Simulation summary

- ordered W$_{0.5}$Mo$_{0.5}$S$_{2}$, two-dimensional crystal, in-plane strain: +0.75%, biaxial: PET-MAD-S 1.6 (machine-learned potential) ΔE vs. the undeformed cell 1.940 meV atom⁻¹, mean in-plane stress (σ$_{xx}$ + σ$_{yy}$)/2 (negative in compression) 1.390 N/m
- zinc-blende AgCl, ε = +3% along [110], all other strain components zero: GFN1-xTB (tight binding) ΔE vs. the undeformed cell 3.914 meV atom⁻¹, uniaxial normal stress (compression negative) 1.526 GPa